First-principles data

Task: estimate the r2SCAN result for a TiW4(110) slab (I4/m, No. 87) (10.0 Å thick).
Answer: near-Fermi-level density of states (DOS, window half-width ≈ 0.2 eV) 0.859 states/eV per atom

Task: estimate the MS-B86bl result for a (100) slab of CaCu4Mg2 (about 13 Å thick, orientation given in the ordered crystal's axes, with silver in place of the outermost copper).
Answer: near-Fermi-level density of states (DOS, window half-width ≈ 0.2 eV) 0.417 states/eV per atom

Q: What does rVV10 give for a 2D sheet of Mo2NbSe4Te2 (Cm, No. 8) (2 layers thick)?
A: The near-Fermi-level density of states (DOS, window half-width ≈ 0.2 eV) is 0.630 states/eV per atom.

Q: What does HISS give for an Al6RuSi2(10-10) slab (P-62m, No. 189) (5.8 Å thick)?
A: The near-Fermi-level density of states (DOS, window half-width ≈ 0.2 eV) is 0.244 states/eV per atom.

Task: estimate the PBEsol result for AgMg5Sn4 (P4/mmm, No. 123).
Answer: near-Fermi-level density of states (DOS, window half-width ≈ 0.2 eV) 0.386 states/eV per atom

Task: estimate the HSE06 result for a (001) slab of SrZn (thickness ≈ 12 Å, Si substituted for the outermost Zn) (remark: doubtful: the cells may differ in a second way, such as a distortion that only some of them made, so their differences needn't come from the stated change).
Answer: near-Fermi-level density of states (DOS, window half-width ≈ 0.2 eV) 0.605 states/eV per atom

Task: estimate the PBEsol result for an Au9Mg2(001) slab (C2/m, No. 12) (6.2 Å thick).
Answer: near-Fermi-level density of states (DOS, window half-width ≈ 0.2 eV) 0.354 states/eV per atom

Task: estimate the vdW-DF3-opt1 result for a (10-10) slab of Ag6LaSr2 (thickness ≈ 14 Å, indexed as {11-20} in the underlying hexagonal cell, Au substituted for the outermost Ag) (remark: doubtful).
Answer: near-Fermi-level density of states (DOS, window half-width ≈ 0.2 eV) 0.494 states/eV per atom

Q: What does r2SCAN+SOC give for the (10-10) surface of ZrTiSn (P-62m) (6.4 Å film)?
A: The near-Fermi-level density of states (DOS, window half-width ≈ 0.2 eV) is 1.632 states/eV per atom.

Task: estimate the r2SCAN result for the (100) surface of LaPtGe3 (I4mm) (6.7 Å film).
Answer: near-Fermi-level density of states (DOS, window half-width ≈ 0.2 eV) 0.501 states/eV per atom

Task: estimate the r2SCAN result for a Ni3PtSc4(11-20) slab (R-3m, No. 166) (11.2 Å thick).
Answer: near-Fermi-level density of states (DOS, window half-width ≈ 0.2 eV) 0.649 states/eV per atom

Q: What does PBEsol give for a Ba2InPt2(010) slab (C2/c, No. 15) (12.4 Å thick)?
A: The near-Fermi-level density of states (DOS, window half-width ≈ 0.2 eV) is 0.533 states/eV per atom.

Q: What does optB88-vdW give for NiTe (I4/m, No. 87)?
A: The near-Fermi-level density of states (DOS, window half-width ≈ 0.2 eV) is 0.702 states/eV per atom.

Task: estimate the r2SCAN+SOC result for a MoV3(110) slab (Fm-3m, No. 225) (8.5 Å thick).
Answer: near-Fermi-level density of states (DOS, window half-width ≈ 0.2 eV) 1.166 states/eV per atom

Q: What does HSE06 give for the (110) surface of Ti2RuNi2Al5 (P4/mmm) (6.2 Å film)?
A: The near-Fermi-level density of states (DOS, window half-width ≈ 0.2 eV) is 0.499 states/eV per atom.

Q: What does HSE12s give for Al4Cu2Ir2Ru (I-4m2, No. 119)?
A: The near-Fermi-level density of states (DOS, window half-width ≈ 0.2 eV) is 0.590 states/eV per atom.